Simulation summary

| formula | method | shortest adatom–Se bond length at the global-minimum site [Å] | perpendicular height over the clean surface's highest atom, in the most favorable site [Å] | net Bader charge at the lowest-energy adsorption site [e] | magnitude of the adatom's Hirshfeld magnetic moment (spin only) at the lowest-energy site [μ_B] |
|---|---|---|---|---|---|
| single In adatom on 1L-MoSe2 | r²SCAN+rVV10 | 2.99 | 2.28 | 0.62 | 0.10 |